First-principles data

(0001) face of ruthenium with one palladium atom incorporated substitutionally in its first atomic layer by rev-vdW-DF2 (remark: this method missed its lab check on pure metals) → substitution energy of Pd for Ru relative to bulk Pd and bulk Ru -0.28 eV, impurity segregation energy, E(this site) − E(same site type 4.2 Å deep) -0.72 eV
the first intermediate in the aqueous cleavage of the Ge-Sn bond of GeF3-SnH3 (a cluster model of GeSn) by OH⁻, 3 further explicit waters, etchant at 1 mol/L, associative path; at this point: adduct by B3LYP-D4/C-PCM → distance between the central Ge and the leaving Sn 2.620 Å, length of the new Ge-O bond 1.819 Å, ∠(new bond, bond to LG) 129 degrees
reaction TiCl4* + Al* → TiCl3* + AlCl* on Al-terminated γ-TiAl(110) by rev-vdW-DF2 (remark: this method missed its lab check; the saddle is only one stage's, and another may be higher; DFT didn't follow the whole path) → E_a relative to separately adsorbed reactants 0.17 eV
the reaction MoOF4* + Zn* → MoOF3* + ZnF* on Mo(110) by harmonic transition-state theory on RPBE//rev-vdW-DF2 (remark: only an estimate, as no saddle converged; further bonds break past the saddle) → lg(k_f/s⁻¹) at 200 °C, site-normalised, unit coverages 8.5, lg(k_f/s⁻¹) at 300 °C, site-normalised, unit coverages 9.5, lg(k_f/s⁻¹) at 400 °C, site-normalised, unit coverages 10.2, 300 °C reverse rate constant per site at unit coverages, log10(k/s⁻¹) 3.8